Calculations on monoclinic Ca3N6UY2 (space group C2/m) with DFT (r2SCAN) yield a mean Bader basin volume (Ca) of 12.4 Å³, a mean Bader basin volume (Y) of 13.0 Å³, a mean Bader basin volume (U) of 15.2 Å³ and a mean Bader basin volume (N) of 16.5 Å³. Calculations on cubic Dy4Sb3 (space group I-43d) with r²SCAN+rVV10 yield a mean Bader basin volume (Dy) of 19.1 Å³ and a mean Bader basin volume (Sb) of 37.7 Å³. With DFT (r2SCAN), we obtain for orthorhombic AlPt2Ti (space group Pmmn) a mean Bader basin volume (Pt) of 22.2 Å³, a mean Bader basin volume (Ti) of 9.1 Å³ and a mean Bader basin volume (Al) of 6.3 Å³. With r²SCAN+rVV10, we obtain for triclinic NaClO2·3H2O (space group P-1) a mean Bader basin volume (Na) of 8.1 Å³, a mean Bader basin volume (H) of 1.8 Å³, a mean Bader basin volume (Cl) of 21.3 Å³ and a mean Bader basin volume (O) of 17.8 Å³. With DFT (r2SCAN), we obtain for orthorhombic In6Pd5Pt (space group Cmmm) a mean Bader basin volume (Pd) of 18.4 Å³, a mean Bader basin volume (Pt) of 21.5 Å³ and a mean Bader basin volume (In) of 16.0 Å³. With r²SCAN+rVV10, we obtain for K4La3CeS8 (space group R-3m) a mean Bader basin volume (K) of 21.4 Å³, a mean Bader basin volume (La) of 21.4 Å³, a mean Bader basin volume (Ce) of 20.8 Å³ and a mean Bader basin volume (S) of 35.7 Å³. Calculations on monoclinic F4Fr2O2Ru (space group C2/m) with DFT (r2SCAN) yield a mean Bader basin volume (Fr) of 37.3 Å³, a mean Bader basin volume (Ru) of 9.5 Å³, a mean Bader basin volume (O) of 16.3 Å³ and a mean Bader basin volume (F) of 15.3 Å³. With DFT (r2SCAN), we obtain for orthorhombic AuSc2Se (space group Cmcm) a mean Bader basin volume (Sc) of 11.4 Å³, a mean Bader basin volume (Au) of 29.6 Å³ and a mean Bader basin volume (Se) of 29.4 Å³. With DFT (r2SCAN), we obtain for Ca4Ag3Ga (space group P4/mmm) a mean Bader basin volume (Ca) of 15.0 Å³, a mean Bader basin volume (Ag) of 34.6 Å³ and a mean Bader basin volume (Ga) of 34.8 Å³. Calculations on rhombohedral As2GeSe4 (space group R-3m) with r²SCAN+rVV10 yield a mean Bader basin volume (Ge) of 17.0 Å³, a mean Bader basin volume (As) of 17.8 Å³ and a mean Bader basin volume (Se) of 26.5 Å³. With DFT (r2SCAN), we obtain for monoclinic Cu2Na2S8Zr3 (space group C2/m) a mean Bader basin volume (Na) of 9.8 Å³, a mean Bader basin volume (Cu) of 12.4 Å³, a mean Bader basin volume (Zr) of 12.4 Å³ and a mean Bader basin volume (S) of 28.4 Å³. With DFT (r2SCAN), we obtain for tetragonal AuPd5Sb (space group P4/mmm) a mean Bader basin volume (Pd) of 16.8 Å³, a mean Bader basin volume (Au) of 17.9 Å³ and a mean Bader basin volume (Sb) of 17.6 Å³. Calculations on monoclinic CaF10Te2 (space group C2/c) with r²SCAN+rVV10 yield a mean Bader basin volume (Ca) of 12.1 Å³, a mean Bader basin volume (Te) of 15.6 Å³ and a mean Bader basin volume (F) of 13.3 Å³. With DFT (r2SCAN), we obtain for SrAl (space group Pmmn) a mean Bader basin volume (Sr) of 24.4 Å³ and a mean Bader basin volume (Al) of 36.3 Å³. Calculations on monoclinic CaCsPS4 (space group P21/m) with r²SCAN+rVV10 yield a mean Bader basin volume (Cs) of 37.9 Å³, a mean Bader basin volume (Ca) of 13.7 Å³, a mean Bader basin volume (P) of 9.8 Å³ and a mean Bader basin volume (S) of 31.4 Å³. Calculations on Hf4Co3Ir (space group R-3m) with DFT (r2SCAN) yield a mean Bader basin volume (Hf) of 13.6 Å³, a mean Bader basin volume (Co) of 17.2 Å³ and a mean Bader basin volume (Ir) of 25.0 Å³.